Simulation summary

When the reaction Ru(dmbd)(CO)3 → Ru(CO)3* + dmbd* (Ru(dmbd)(CO)3 = tricarbonyl(2,3-dimethylbutadiene)ruthenium) at a full inhibitor layer of trimethoxy(propyl)silane (bound by Si(nPr)(OMe)3 → SiC5H13O2* + CH3O*; 1.7 per nm²), less one molecule per cell, on clean TiN(100) (surface cell area 1.78 nm², p = 10 Pa) is calculated with transition-state theory on r2SCAN+rVV10 (remark: not checked against measurements; an unconfirmed saddle; its electronic state is in doubt; with estimated vibrations), the log10 of the reverse rate constant in s⁻¹ (250 °C) is -3.3. We ran transition-state theory on optB88-vdW//r2SCAN+rVV10 on the reaction Hf(OtBu)4 → Hf(OtBu)3* + OtBu* (Hf(OtBu)4 = tetrakis(tert-butoxo)hafnium) at a full inhibitor layer of butanethiol (bound by BuSH → C4H9S* + ½ H2; 6.1 per nm²) on clean Cu(111) (surface cell area 1.48 nm², p = 10 Pa) (remark: not checked against measurements; a higher saddle may lie on the way; a product has no bond to the surface, and might desorb; a surface atom is drawn up, over an unknown barrier; an inhibitor lifts off the surface, over an unknown barrier; an unconfirmed saddle; includes a rearrangement of the surface; the inhibitors move aside, over an unknown barrier; with estimated vibrations) and found that its log10 of the reverse rate constant in s⁻¹ (250 °C) is 10.5. When the reaction RuO4 → RuO4 (which only trades O with the surface, and is left with no bond to it) on native oxide of tungsten, modeled as amorphous WO3 with 4.1 OH per nm² (surface cell area 1.46 nm², p = 10 Pa) is calculated with transition-state theory on HSE06-D3(BJ)//r2SCAN+rVV10 (remark: r2SCAN+rVV10 missed its lab check on sticking probabilities; a product has no bond to the surface, and might desorb; one patch of a glass that a learned potential made; the saddle covers only part of the step; the saddle may be that of another motion), the log10 of the reverse rate constant in s⁻¹ (250 °C) is -0.8. We ran transition-state theory on HSE06-D3(BJ)//r2SCAN+rVV10 on the reaction [C4H9O3P]H* + Hf(MeCp)2Me(OMe) → [C4H9O3P]Hf(MeCp)2(OMe)* + CH4 (Hf(MeCp)2Me(OMe) = methoxo(methyl)bis(methylcyclopentadienyl)hafnium) at a full inhibitor layer of butylphosphonic acid (bound by BuPO3H2 + OH* → PC4H10O3* + H2O; 3.4 per nm²) on non-crystalline SiO2 with 4.1 surface OH groups per square nanometer (surface cell area 1.45 nm², p = 10 Pa) (remark: not checked against measurements; a spectator ligand has slipped on or left its metal; from a constrained structure, not a true saddle; one patch of a glass that a learned potential made; the slab has a lower form; the top may be a constrained point on the way into the layer; with estimated vibrations) and found that its log10 of the reverse rate constant in s⁻¹ (250 °C) is -11.8. When the reaction HfCp(NMe2)3 → C11H22HfN3* + H* (by C-H scission; HfCp(NMe2)3 = (cyclopentadienyl)tris(dimethylamido)hafnium) at a full inhibitor layer of trimethoxy(propyl)silane (bound by Si(nPr)(OMe)3 → SiC5H13O2* + CH2O* + ½ H2; 2.0 per nm²) on clean W(110) (surface cell area 1.48 nm², p = 10 Pa) is calculated with transition-state theory on r2SCAN+rVV10 (remark: not checked against measurements; a product has no bond to the surface, and might desorb; the inhibitors move aside, over an unknown barrier; with estimated vibrations), the log10 of the reverse rate constant in s⁻¹ (250 °C) is 4.6. When the reaction O-H* + Mo(PhEt)2 → O-Mo(PhEt)(PhEt·H)* (Mo(PhEt)2 = bis(ethylbenzene)molybdenum) on non-crystalline TiO2 with 4.1 surface OH groups per square nanometer (surface cell area 1.46 nm², p = 10 Pa) is calculated with transition-state theory on HSE06-D3(BJ)//r2SCAN+rVV10 (remark: r2SCAN+rVV10 missed its lab check on sticking probabilities; a lower path may exist; a spin crossing wasn't calculated; a structure isn't fully relaxed; its electronic state is in doubt; one patch of a glass that a learned potential made; the path was followed in a higher electronic state), the log10 of the reverse rate constant in s⁻¹ (250 °C) is 1.4. We ran transition-state theory on rev-vdW-DF2//r2SCAN+rVV10 on the reaction HfCl4 → HfCl3* + Cl* at a full inhibitor layer of butylamine (bound by BuNH2 + OH* → C4H10N* + H2O; 4.2 per nm²) on non-crystalline HfO2 with 6.7 surface OH groups per square nanometer (surface cell area 1.19 nm², p = 10 Pa) (remark: not checked against measurements; from a constrained structure, not a true saddle; one patch of a glass that a learned potential made; other bonds change too; with estimated vibrations) and found that its log10 of the reverse rate constant in s⁻¹ (250 °C) is 7.6 and its log10 of the forward rate per site in s⁻¹, ignoring the reverse reaction (250 °C) is 4.1. When the reaction OH* + AcOH → OAc* + H2O (AcOH = acetic acid) on non-crystalline Al2O3 with 7.2 surface OH groups per square nanometer (surface cell area 1.11 nm², p = 10 Pa) is calculated with transition-state theory on ωB97M-V//r2SCAN+rVV10 (remark: r2SCAN+rVV10 missed its lab check on sticking probabilities; one patch of a glass that a learned potential made; the slab has a lower form; with estimated vibrations), the log10 of the reverse rate constant in s⁻¹ (250 °C) is 12.3 and the log10 of the reaction probability per collision (250 °C) is 0.0. When the reaction Ru(chd)(CO)3 → C9H7O3Ru* + H* (by C-H scission; Ru(chd)(CO)3 = tricarbonyl(1,3-cyclohexadiene)ruthenium) at a full inhibitor layer of acetic acid (bound by AcOH → C2H3O2* + ½ H2; 7.6 per nm²), less one molecule per cell, on clean Ru(0001) (surface cell area 1.57 nm², p = 10 Pa) is calculated with transition-state theory on rev-vdW-DF2//r2SCAN+rVV10 (remark: not checked against measurements; a product has no bond to the surface, and might desorb; with estimated vibrations), the log10 of the reverse rate constant in s⁻¹ (250 °C) is 2.2. We ran transition-state theory on optB88-vdW//r2SCAN+rVV10 on the reaction N-H* + SiH(NMe2)3 → N-SiH(NMe2)2* + HNMe2 (SiH(NMe2)3 = tris(dimethylamino)silane) on a-Si3N4 slab terminated by NH2 (4.3 nm⁻²) and NH (4.3 nm⁻²) (surface cell area 1.16 nm², p = 10 Pa) (remark: r2SCAN+rVV10 missed its lab check on sticking probabilities; its edge-sharing tetrahedra may be unusually reactive; one patch of a glass that a learned potential made; the slab has a lower form) and found that its log10 of the reverse rate constant in s⁻¹ (250 °C) is -1.3 and its log10 of the reaction probability per collision (250 °C) is -9.9. When the reaction Mo(CO)6 → Mo(CO)5* + CO* at a full inhibitor layer of (dimethylamino)trimethylsilane (bound by SiMe3(NMe2) → SiC5H14N* + ½ H2; 2.0 per nm²), less one molecule per cell, on clean Mo(110) (surface cell area 1.54 nm², p = 10 Pa) is calculated with transition-state theory on optB88-vdW//r2SCAN+rVV10 (remark: not checked against measurements; from a constrained structure, not a true saddle; with estimated vibrations), the log10 of the reverse rate constant in s⁻¹ (250 °C) is 10.6 and the log10 of the forward rate per site in s⁻¹, ignoring the reverse reaction (250 °C) is 4.2. We ran transition-state theory on rev-vdW-DF2//r2SCAN+rVV10 on the reaction MoCl5 → MoCl4* + Cl* on hydroxylated monoclinic ZrO2(-111), with 4.5 bridging OH per nm² (1.33 nm² cell, gas at 10 Pa) (remark: this method missed its lab check on sticking probabilities; an unconfirmed saddle; other bonds change too; the saddle may be that of another motion; with estimated vibrations) and found that its log10 of the reverse rate constant in s⁻¹ (250 °C) is 6.7.